Calculated properties

Within SevenNet-l3i5 (machine-learned potential), LaO3Y (P3m1) (constrained to the LaScO3 lattice) (remark: without LO-TO splitting) is found to have an ω_max(Γ) of 501 1/cm.
Within PBE+U, a sheet of CdMnCl4 (+2% uniaxial strain in its plane, at right angles to a shortest lattice vector) is found to have a net magnetic moment μ of 0.83 Bohr magnetons per atom.
Within r2SCAN+rVV10, BMg (P63/mmc) is found to have an E_form of 0.25 eV/atom.
Within PW91, HfO6Pb2Sn (R3m) (remark: doubtful: it includes the strain energy of another functional's geometry) is found to have an E − E(P4/mmm) of -29.69 meV/atom.
Within PBE, Si (C2/m) is found to have a computed E_g^dir of 0.529 eV. Experiment gives Si (Fd-3m) a smallest direct gap of 3.35 eV (298 K, unstrained, E0' transition at zone centre).
Within PBE+D3, GaAs (P63/mmc) is found to have a total DOS at the Fermi energy of 0.418 states/eV per atom, an average v_F of 8.137 10⁵ m/s and an energy difference ΔE with respect to the zincblende phase of 333.2 meV/atom.
Within LDA, a sheet of ZrS2 is found to have an ionization energy of 6.55 eV.
In4NP2Sb (P-4m2) was studied in PBE, where its minimum optical phonon frequency ω_min at the Γ point (imaginary modes negative) equals 37.20 1/cm.
BSb (F-43m) was studied in PBEsol, where its orientationally averaged effective hole mass (harmonic average) equals 0.206 m_e.
Al2SSe (R3m) was studied in PBE+D3(BJ) (remark: without LO-TO splitting), where its ω_max(Γ) equals 478 1/cm.
EuF7HfTl (Cmcm) was studied in PBE+U, where its cell length a equals 7.300 Å, its cell length b equals 11.51 Å and its lattice parameter c equals 8.881 Å.
CuAu-ordered AgInSe2 (+3% equibiaxial strain in (110)) was studied in PBEsol, where its (110) out-of-plane strain equals -4.729 %.
Within revPBE, AgClInP (P3m1) (+4.5% equibiaxial strain in (10-10)) is found to have a mean atomic volume of 30.3 A^3/atom.
Ge3Si3N8 (Imm2) (+1.5% shear strain between [001] and [010]) was studied in PBE, where its orientationally averaged effective hole mass (harmonic average) equals 0.765 m_e, its E_strain equals 1.701 meV/atom and its shear stress equals 3.903 GPa.
PbSi3 (C2/m) was studied in PBEsol, where its mean atomic volume equals 24.0 A^3/atom.
Co2Cu2IrPt (P3m1) (+1% uniaxial strain parallel to [0001]) was studied in PBEsol, where its cell length a equals 2.620 Å, its lattice parameter c equals 25.26 Å, its density equals 13.98 g/cm³, its average distance from each atom to its closest neighbor equals 2.535 Å, its shortest bond length from Pt to its first coordination sphere equals 2.620 Å and its longest Pt–neighbour distance in the first coordination sphere equals 2.694 Å.
B2 MnZn (Pm-3m) (-3.6% biaxial strain in the (001) plane) was studied in LDA, where its DOS near E_F (about ±0.4 eV) equals 0.742 states/eV per atom and its maximum site-projected spin moment equals 3.102 μ_B. As measured, unstrained Mn0.50Zn0.50 (alloy, β1, CsCl type, Pm-3m) has an ordered moment of 3.4 μB (for Mn, canted, total Mn moment, neutron diffraction).
AuNiO2 (P63/mmc) (-3% uniaxial strain along [1-100]) was studied in PBEsol, where its DOS near E_F (about ±0.2 eV) equals 0.537 states/eV per atom, its spin polarization P close to the Fermi level equals 55.26 %, its maximum site-projected spin moment equals 0.599 μ_B, its E_strain equals 4.509 meV/atom and its uniaxial stress σ (positive in tension) equals -4.351 GPa.
Within LAK, an ultrathin sheet of BiSb3Te6 (under an in-plane biaxial strain of +1.5%) is found to have an ionization energy of 5.07 eV.
BiLuSe8Ta2 (Cm) was studied in PBEsol (remark: doubtful: it includes the strain energy of another functional's geometry), where its E_form equals -0.62 eV/atom.
As4CaMgZn4 (P2/m) was studied in HSE06, where its computed bandgap equals 0.76 eV.
Within WC, CoCu2Ga (P4mm) is found to have a net magnetic moment μ of 0.07 Bohr magnetons per atom.
Within CHGNet 0.3.0 (machine-learned potential), AlO4Ta (I41md) is found to have an E − E(C2/m) of 31.11 meV/atom.
Within PBEsol, Pt3Se8Ta2 (Pbam) (-1% equibiaxial strain in (001)) is found to have a longest Pt–neighbour distance in the first coordination sphere of 2.883 Å and a (001) out-of-plane strain of 0.228 %.
Within PBE, CdMgSSe (P3m1) (-0.75% equibiaxial strain in (0001)) (remark: without LO-TO splitting) is found to have an ω_max(Γ) of 324 1/cm.
Within LDA, As2Li5MoN (P4/mmm) is found to have a DOS near E_F (about ±0.2 eV) of 0.424 states/eV per atom.
Within mBJ, KLaTi2O6 (Pmm2) (on the lattice of KLaHf2O6) (remark: doubtful) is found to have an average electron effective mass of 2.25 m_e.
Within PBE, CaGaGeH (P3m1) is found to have an orientationally averaged effective hole mass (harmonic average) of 0.139 m_e.
4H-ZnS (P63mc) (+1.6% biaxial strain in the (0001) plane) was studied in GW (G0W0@PBE), where its computed bandgap equals 2.93 eV. Experiment gives unstrained ZnS (4H, P63mc) a band gap of 3.85 eV.
Pb2CdS2Se (P3m1) was studied in LDA, where its minimum optical phonon frequency ω_min at the Γ point (imaginary modes negative) equals 51.98 1/cm.
CuO4Sn3 (P4mm) (at 3 GPa) was studied in PBE+U, where its DOS near E_F (about ±0.2 eV) equals 0.053 states/eV per atom, its spin polarization P close to the Fermi level equals -42.55 % and its maximum site-projected spin moment equals 0.639 μ_B.
O4SiSn (C2) (+0.75% uniaxial strain parallel to [010]) was studied in PBEsol, where its cell length a equals 5.242 Å, its cell length b equals 9.381 Å, its lattice parameter c equals 8.876 Å, its density equals 3.208 g/cm³, its average distance from each atom to its closest neighbor equals 1.700 Å and its shortest bond length from Sn to its first coordination sphere equals 1.917 Å.